Calculated properties

HSEsol gives Be3Cs2TeSe3 in Cc a theoretical energy band gap of 3.14 eV.